When Cu3Co (R-3m) is calculated with EAM (force field), the lowest optical phonon frequency at Γ (imaginary shown as negative) is -40.98 cm-1.

We ran TM on CdGeN2 (I-4m2) and found that its DOS within ~0.2 eV of E$_{F}$ is 0.098 states/eV per atom.